Q: What does Boltzmann equation in r²SCAN, with Hg's mass set to 24.3 give for Mg2HgSe3 [Cc] (temperature: 300, mass of: Hg, mass: 24.3)?
A: The four-phonon scattering fraction for heat-carrying modes at room temperature from the Boltzmann transport equation with r2SCAN and an altered atomic mass for one element is 26.4 %, the Λ_50 at room temperature (phonon BTE, r2SCAN, mass of one element changed) is 80.7 nm, the a-axis lattice thermal conductivity κ_lat at room temperature with mass substitution on one element (r2SCAN, phonon BTE) is 4.60 W/m-K, the r2SCAN lattice thermal conductivity κ_lat in the b direction at room temperature from the Boltzmann transport equation with one element's mass altered is 4.47 W/m-K and the c-axis lattice thermal conductivity at room temperature from the Boltzmann transport equation in r2SCAN with the atomic mass of one element altered is 4.84 W/m-K.

Q: What does Boltzmann equation in r²SCAN+rVV10, with O's mass set to 79 give for HgCdO2 [C2/m] (temperature: 300, mass of: O, mass: 79.0)?
A: The four-phonon scattering fraction for heat-carrying modes at room temperature from the Boltzmann transport equation with r2SCAN and an altered atomic mass for one element is 9.1 %, the Λ_50 at room temperature (phonon BTE, r2SCAN, mass of one element changed) is 18.4 nm, the a-axis lattice thermal conductivity κ_lat at room temperature with mass substitution on one element (r2SCAN, phonon BTE) is 4.69 W/m-K, the r2SCAN lattice thermal conductivity κ_lat in the b direction at room temperature from the Boltzmann transport equation with one element's mass altered is 5.98 W/m-K and the c-axis lattice thermal conductivity at room temperature from the Boltzmann transport equation in r2SCAN with the atomic mass of one element altered is 7.29 W/m-K.

Q: What does Boltzmann equation in r²SCAN+rVV10, with Ag's mass set to 300 give for Ag2CuTaTe4 [#111] (temperature: 300, mass of: Ag, mass: 300.0)?
A: The four-phonon scattering fraction for heat-carrying modes at room temperature from the Boltzmann transport equation with r2SCAN and an altered atomic mass for one element is 19.6 %, the Λ_50 at room temperature (phonon BTE, r2SCAN, mass of one element changed) is 166.1 nm, the a-axis lattice thermal conductivity κ_lat at room temperature with mass substitution on one element (r2SCAN, phonon BTE) is 2.23 W/m-K, the r2SCAN lattice thermal conductivity κ_lat in the b direction at room temperature from the Boltzmann transport equation with one element's mass altered is 2.23 W/m-K and the c-axis lattice thermal conductivity at room temperature from the Boltzmann transport equation in r2SCAN with the atomic mass of one element altered is 2.47 W/m-K.

Task: estimate the Boltzmann equation in r²SCAN, with S's mass set to 79 result for Zn3Se2S [Cc] (temperature: 300, grain: 20, mass of: S, mass: 79.0).
Answer: four-phonon scattering fraction for heat-carrying modes at room temperature from the Boltzmann transport equation with r2SCAN and an altered atomic mass for one element 16.0 %, Λ_50 at room temperature (phonon BTE, r2SCAN, mass of one element changed) 147.1 nm, a-axis lattice thermal conductivity κ_lat at room temperature with mass substitution on one element (r2SCAN, phonon BTE) 17.60 W/m-K, r2SCAN lattice thermal conductivity κ_lat in the b direction at room temperature from the Boltzmann transport equation with one element's mass altered 16.33 W/m-K, c-axis lattice thermal conductivity at room temperature from the Boltzmann transport equation in r2SCAN with the atomic mass of one element altered 17.12 W/m-K and mean phonon thermal conductivity κ_ph for 20 nm grains at room temperature from the Boltzmann transport equation with r2SCAN force constants and an altered mass for one atomic species 4.08 W/m-K